{"formula": "amorphous InGaZnO4 (cooled at 270 K/ps)", "case": "13 O atoms (those within 4 Å of the defect) at an O vacancy (charge 0; the missing O was bonded to 2 In and 2 Zn; nearest metals In at 1.4 Å, Zn at 2.0 Å, Zn at 2.0 Å, Zn at 3.3 Å and Ga at 3.3 Å)", "xc": "r2SCAN", "remark": "not checked against measurements; a learned potential made the glass; the structure isn't a minimum in HSE06; includes a lasting rearrangement of the glass", "average defect-induced change in the initial-state O 1s binding energy of the same atoms [eV]": -0.03}
{"formula": "amorphous 4:2:3 indium-gallium-zinc oxide", "case": "21 non-hydroxyl O atoms (those within 4 Å of the defect) at an O vacancy holding two H (charge +2; as one H on metal and a hydroxyl; the missing O was bonded to 4 In; nearest metals In at 2.1 Å, In at 2.3 Å, In at 2.6 Å, In at 2.6 Å and In at 3.3 Å)", "xc": "r2SCAN", "remark": "not checked against measurements; a learned potential made the glass; without the cell's charged background, about 0.2 eV higher per unit of positive charge", "average defect-induced change in the initial-state O 1s binding energy of the same atoms [eV]": 0.17}
{"formula": "a-In-Ga-O (cation ratio In:Ga = 1:1)", "case": "15 O atoms (those within 4 Å of the defect) at an O vacancy holding one H (charge +1; as H on metal; the missing O was bonded to 1 In and 2 Ga; nearest metals Ga at 1.8 Å, Ga at 2.2 Å, In at 2.5 Å, Ga at 2.8 Å and In at 3.6 Å)", "xc": "r2SCAN", "remark": "not checked against measurements; a learned potential made the glass; without the cell's charged background, about 0.2 eV higher per unit of positive charge", "average defect-induced change in the initial-state O 1s binding energy of the same atoms [eV]": 0.01}
{"formula": "amorphous 1:1:4 indium-gallium-zinc oxide", "case": "11 O atoms (those within 4 Å of the defect) at an O vacancy holding one H (charge +1; as H on metal; the missing O was bonded to 2 Ga and 1 Zn; nearest metals Zn at 1.9 Å, Ga at 1.9 Å, Ga at 1.9 Å, Ga at 3.2 Å and Ga at 3.4 Å)", "xc": "r2SCAN", "remark": "not checked against measurements; a learned potential made the glass; without the cell's charged background, about 0.2 eV higher per unit of positive charge", "average defect-induced change in the initial-state O 1s binding energy of the same atoms [eV]": 0.24}
{"formula": "amorphous 1:2:1 indium-gallium-zinc oxide", "case": "11 O atoms (those within 4 Å of the defect) at an O vacancy (charge +2; the missing O was bonded to 3 Ga; nearest metals Ga at 2.5 Å, Ga at 2.7 Å, Ga at 3.3 Å, Zn at 3.3 Å and Zn at 3.4 Å)", "xc": "r2SCAN", "remark": "not checked against measurements; a learned potential made the glass; includes a lasting rearrangement of the glass; without the cell's charged background, about 0.2 eV higher per unit of positive charge", "average defect-induced change in the initial-state O 1s binding energy of the same atoms [eV]": 0.18}
{"formula": "non-crystalline In2O3", "case": "11 non-hydroxyl O atoms (those within 4 Å of the defect) at interstitial H (charge +1; as a hydroxyl; nearest metals In at 2.7 Å, In at 2.8 Å, In at 3.1 Å, In at 3.2 Å and In at 3.2 Å)", "xc": "r2SCAN", "remark": "not checked against measurements; a learned potential made the glass; includes a lasting rearrangement of the glass; without the cell's charged background, about 0.2 eV higher per unit of positive charge", "average defect-induced change in the initial-state O 1s binding energy of the same atoms [eV]": 0.11}
{"formula": "a-In-Ga-O (cation ratio In:Ga = 1:2)", "case": "16 non-hydroxyl O atoms (those within 4 Å of the defect) at interstitial H (charge +1; as a hydroxyl; nearest metals Ga at 2.4 Å, Ga at 2.5 Å, In at 2.6 Å, In at 2.9 Å and In at 3.1 Å)", "xc": "r2SCAN", "remark": "not checked against measurements; a learned potential made the glass; without the cell's charged background, about 0.2 eV higher per unit of positive charge", "average defect-induced change in the initial-state O 1s binding energy of the same atoms [eV]": 0.05}
{"formula": "amorphous ZrO2 capacitor with TiN(001) electrodes and 5.2 excess O atoms per nm²", "case": "model's 22 O atoms bonded to two Zr and one Ti in the amorphous ZrO2 in a stack", "xc": "PBEsol on r2SCAN geometries", "remark": "atoms' shifts narrowly missed their lab check; one small model of the interface; the shift's zero is unsure by a few tenths of an eV", "average initial-state O 1s core-level shift relative to the mean line in amorphous ZrO2 3 to 5.5 Å from the metal [eV]": 0.26, "lower end of the range of initial-state O 1s XPS shifts relative to the mean line 3 to 5.5 Å away from the metal in amorphous ZrO2 [eV]": 0.01, "highest oxygen 1s core-level binding-energy shift (initial state) from the average over the amorphous ZrO2 region 3 to 5.5 Å from the metal [eV]": 0.45}
{"formula": "amorphous In-Ga-Zn oxide (In:Ga:Zn = 2:1:2)", "case": "12 O atoms (those within 4 Å of the defect) at an O vacancy (charge +2; the missing O was bonded to 2 In, 1 Ga and 1 Zn; nearest metals Zn at 2.0 Å, Ga at 2.4 Å, In at 2.4 Å, In at 2.4 Å and Zn at 3.2 Å)", "xc": "r2SCAN", "remark": "not checked against measurements; a learned potential made the glass; includes a lasting rearrangement of the glass; without the cell's charged background, about 0.2 eV higher per unit of positive charge", "average defect-induced change in the initial-state O 1s binding energy of the same atoms [eV]": 0.22}
{"formula": "amorphous 5:1:6 indium-gallium-zinc oxide", "case": "11 O atoms (those within 4 Å of the defect) at an O vacancy holding one H (charge +1; as H on metal; the missing O was bonded to 3 In; nearest metals In at 2.1 Å, In at 2.3 Å, In at 2.6 Å, In at 2.9 Å and In at 3.3 Å)", "xc": "r2SCAN", "remark": "not checked against measurements; a learned potential made the glass; without the cell's charged background, about 0.2 eV higher per unit of positive charge", "average defect-induced change in the initial-state O 1s binding energy of the same atoms [eV]": 0.15}
{"formula": "amorphous La2O3 film on amorphous SiO2", "case": "model's 7 O atoms bonded to three La and one Si in the amorphous SiO2 in a stack", "xc": "PBEsol on HSE06 geometries", "remark": "atoms' shifts narrowly missed their lab check; one small model of the interface; includes this model's interface dipole", "site-averaged O 1s XPS binding energy shift from the mean peak position inside the amorphous La2O3 (initial-state approximation) [eV]": 0.76, "lowest value of the initial-state O 1s core-level shift (CLS) with the mean line inside the a-La2O3 layer taken as zero [eV]": 0.61, "max. initial-state O 1s BE shift (vs. mean BE inside the a-La2O3) [eV]": 0.90}
{"formula": "non-crystalline Ga2O3", "case": "12 O atoms (those within 4 Å of the defect) at an O vacancy (charge 0; the missing O was bonded to 3 Ga; nearest metals Ga at 1.3 Å, Ga at 1.7 Å, Ga at 3.0 Å, Ga at 3.2 Å and Ga at 3.3 Å)", "xc": "r2SCAN", "remark": "not checked against measurements; a learned potential made the glass; includes a lasting rearrangement of the glass", "average defect-induced change in the initial-state O 1s binding energy of the same atoms [eV]": 0.14}
{"formula": "amorphous 3:1:1 indium-gallium-zinc oxide", "case": "11 O atoms (those within 4 Å of the defect) at an O vacancy (charge 0; the missing O was bonded to 2 In and 1 Zn; nearest metals In at 2.0 Å, Zn at 2.1 Å, In at 2.6 Å, In at 2.7 Å and Ga at 3.4 Å)", "xc": "r2SCAN", "remark": "not checked against measurements; a learned potential made the glass; it may ionize in a larger cell", "average defect-induced change in the initial-state O 1s binding energy of the same atoms [eV]": 0.09}
{"formula": "a-In-Ga-O (cation ratio In:Ga = 2:1)", "case": "20 O atoms (those within 4 Å of the defect) at an O vacancy holding one H (charge -1; as H on metal; the missing O was bonded to 2 In and 1 Ga; nearest metals In at 1.4 Å, In at 1.9 Å, Ga at 2.2 Å, In at 3.4 Å and In at 3.4 Å)", "xc": "r2SCAN", "remark": "not checked against measurements; a learned potential made the glass; metals trap two of the electrons, and in HSE06 such forms are almost never as stable as charge +1; without the cell's charged background, about 0.2 eV higher per unit of positive charge", "average defect-induced change in the initial-state O 1s binding energy of the same atoms [eV]": -0.01}
{"formula": "a-In-Zn-O (cation ratio In:Zn = 1:1)", "case": "12 non-hydroxyl O atoms (those within 4 Å of the defect) at interstitial H (charge -1; as a hydroxyl; nearest metals Zn at 2.5 Å, In at 2.6 Å, In at 2.7 Å, Zn at 2.8 Å and In at 2.8 Å)", "xc": "r2SCAN", "remark": "not checked against measurements; a learned potential made the glass; it may ionize in a larger cell; metals trap two of the electrons, and in HSE06 such forms are almost never as stable as charge +1; includes a lasting rearrangement of the glass; without the cell's charged background, about 0.2 eV higher per unit of positive charge", "average defect-induced change in the initial-state O 1s binding energy of the same atoms [eV]": -0.12}
{"formula": "amorphous HfO2 film on amorphous In3GaZn2O8", "case": "model's 5 O atoms bonded to two In and two Zn in the amorphous In3GaZn2O8 in a stack", "xc": "PBEsol on HSE06 geometries", "remark": "atoms' shifts narrowly missed their lab check; one small model of the interface", "site-averaged O 1s XPS binding energy shift from the mean peak position inside the amorphous In3GaZn2O8 (initial-state approximation) [eV]": 0.07, "lowest value of the initial-state O 1s core-level shift (CLS) with the mean line inside the a-In3GaZn2O8 layer taken as zero [eV]": -0.35, "max. initial-state O 1s BE shift (vs. mean BE inside the a-In3GaZn2O8) [eV]": 0.53}
{"formula": "amorphous 2:2:1 indium-gallium-zinc oxide", "case": "12 O atoms (those within 4 Å of the defect) at interstitial H (charge -1; as H on metal; nearest metals In at 1.9 Å, In at 2.0 Å, In at 2.2 Å, Zn at 2.9 Å and Ga at 3.2 Å)", "xc": "r2SCAN", "remark": "not checked against measurements; a learned potential made the glass; usually not the lowest form at this charge; without the cell's charged background, about 0.2 eV higher per unit of positive charge", "average defect-induced change in the initial-state O 1s binding energy of the same atoms [eV]": -0.21}
{"formula": "amorphous 1:3:6 indium-gallium-zinc oxide", "case": "15 O atoms (those within 4 Å of the defect) at an O vacancy holding two H (charge 0; as two H on metals; the missing O was bonded to 1 Ga and 3 Zn; nearest metals Ga at 1.9 Å, Zn at 2.0 Å, Zn at 2.0 Å, Zn at 2.3 Å and Ga at 3.4 Å)", "xc": "r2SCAN", "remark": "not checked against measurements; a learned potential made the glass", "average defect-induced change in the initial-state O 1s binding energy of the same atoms [eV]": 0.01}
{"formula": "amorphous 10:1:1 indium-gallium-zinc oxide", "case": "11 non-hydroxyl O atoms (those within 4 Å of the defect) at interstitial H (charge -1; as a hydroxyl; nearest metals In at 2.5 Å, In at 2.6 Å, In at 2.8 Å, In at 2.8 Å and Zn at 3.4 Å)", "xc": "r2SCAN", "remark": "not checked against measurements; a learned potential made the glass; it may ionize in a larger cell; metals trap two of the electrons, and in HSE06 such forms are almost never as stable as charge +1; without the cell's charged background, about 0.2 eV higher per unit of positive charge", "average defect-induced change in the initial-state O 1s binding energy of the same atoms [eV]": -0.06}
{"formula": "amorphous 5:1:3 indium-gallium-zinc oxide", "case": "13 O atoms (those within 4 Å of the defect) at an O vacancy (charge 0; the missing O was bonded to 3 In and 1 Zn; nearest metals In at 1.7 Å, In at 1.9 Å, Zn at 2.2 Å, In at 2.7 Å and In at 3.5 Å)", "xc": "r2SCAN", "remark": "not checked against measurements; a learned potential made the glass", "average defect-induced change in the initial-state O 1s binding energy of the same atoms [eV]": 0.06}
{"formula": "a-Ga-Zn-O (cation ratio Ga:Zn = 1:2)", "case": "11 O atoms (those within 4 Å of the defect) at an O vacancy (charge +2; the missing O was bonded to 2 Ga and 2 Zn; nearest metals Ga at 2.1 Å, Zn at 2.4 Å, Zn at 2.8 Å, Ga at 3.0 Å and Zn at 3.4 Å)", "xc": "r2SCAN", "remark": "not checked against measurements; a learned potential made the glass; includes a lasting rearrangement of the glass; without the cell's charged background, about 0.2 eV higher per unit of positive charge", "average defect-induced change in the initial-state O 1s binding energy of the same atoms [eV]": 0.21}
{"formula": "HfO2/SiO2 on Si(001) (model 2)", "case": "model's 3 O atoms bonded to one Hf and one Si in the amorphous HfO2 in a stack", "xc": "PBEsol on HSE06 geometries", "remark": "atoms' shifts narrowly missed their lab check; one small model of the interface; includes this model's interface dipole", "average initial-state O 1s BE shift vs. the mean BE inside a-SiO2 on the channel's top face [eV]": -0.96, "minimum initial-state O 1s BE shift vs. the mean BE inside a-SiO2 on the channel's top face [eV]": -1.29, "highest initial-state ΔEB(O 1s) relative to the mean EB inside the amorphous SiO2 layer on the upper side of the channel [eV]": -0.71}
{"formula": "a-Ga-Zn-O (cation ratio Ga:Zn = 5:1)", "case": "12 O atoms (those within 4 Å of the defect) at an O vacancy (charge 0; the missing O was bonded to 3 Ga; nearest metals Ga at 1.5 Å, Ga at 1.9 Å, Ga at 2.5 Å, Ga at 3.1 Å and Ga at 3.5 Å)", "xc": "r2SCAN", "remark": "not checked against measurements; a learned potential made the glass", "average defect-induced change in the initial-state O 1s binding energy of the same atoms [eV]": -0.16}
{"formula": "amorphous 2:1:1 indium-gallium-zinc oxide", "case": "13 O atoms (those within 4 Å of the defect) at an O vacancy (charge 0; the missing O was bonded to 2 In and 1 Ga; nearest metals In at 1.6 Å, In at 1.8 Å, In at 2.7 Å, Ga at 2.8 Å and Ga at 3.4 Å)", "xc": "r2SCAN", "remark": "not checked against measurements; a learned potential made the glass", "average defect-induced change in the initial-state O 1s binding energy of the same atoms [eV]": 0.04}
{"formula": "amorphous Ga-Zn oxide (Ga:Zn = 1:5)", "case": "16 non-hydroxyl O atoms (those within 4 Å of the defect) at an O vacancy holding two H (charge +2; as one H on metal and a hydroxyl; the missing O was bonded to 2 Ga and 1 Zn; nearest metals Ga at 1.4 Å, Zn at 1.9 Å, Ga at 2.3 Å, Zn at 3.6 Å and Zn at 3.6 Å)", "xc": "r2SCAN", "remark": "not checked against measurements; a learned potential made the glass; includes a lasting rearrangement of the glass; without the cell's charged background, about 0.2 eV higher per unit of positive charge", "average defect-induced change in the initial-state O 1s binding energy of the same atoms [eV]": -0.02}
{"formula": "amorphous SiO2 on amorphous InGaZnO4", "case": "model's 2 O atoms bonded to three Zn and one Ga in the amorphous InGaZnO4 in a stack", "xc": "PBEsol on HSE06 geometries", "remark": "atoms' shifts narrowly missed their lab check; one small model of the interface", "site-averaged O 1s XPS binding energy shift from the mean peak position inside the amorphous InGaZnO4 (initial-state approximation) [eV]": 0.28, "lowest value of the initial-state O 1s core-level shift (CLS) with the mean line inside the a-InGaZnO4 layer taken as zero [eV]": 0.15, "max. initial-state O 1s BE shift (vs. mean BE inside the a-InGaZnO4) [eV]": 0.42}